Computed values

Formula  Space group  Case  Functional  Remark  Result
Li2SeO4·H2O  P21  -  PET-MAD corrected by r²SCAN, by classical dynamics  an upper limit  log10 of the Li tracer diffusion coefficient (or its upper bound) at 600 K with 2% Li vacancies, from MD with a DFT-corrected potential -6.67 cm²/s; log Li-ion conductivity (or upper bound) at 600 K with 2% Li vacancies -1.96 log₁₀ of S/cm
Fe1 Nb1 O6 Ra2  Fm-3m  -  r2SCAN  -  density 8.32 g/cm³; E_hull (compound itself excluded from the hull) 18 meV per atom; E_coh 5.85 eV atom⁻¹
CuGaSe2 with 10^18.5 lithium dopant atoms per cubic centimetre, synthesized at 650 °C with the anion share set to 1 and the copper share to 0.75  -  -  VASP (PBEsol with hybrid band edges)  a lower limit  log10 of the solid solubility limit in atoms/cm³ 21.50
In1 Po1 Th1  P4/nmm  (001) face  PET-MAD, on a structure that it relaxed and DFT didn't  -  adsorption energy of atomic carbon with the structure optimized and evaluated by a machine-learning potential 3.31 eV; adsorption energy E_ads of CO (structure optimized and energy computed with a machine-learning interatomic potential) -0.39 eV; adsorption energy difference E_ads(C) − E_ads(CO) from MLIP relaxations 3.69 eV